tetragonal CoNiIn2 (P4/mmm, No. 123), (110) surface, thickness t = 6.6 Å by r²SCAN (remark: doubtful: it includes the strain energy of another functional's geometry) → surface energy 1.11 J/m2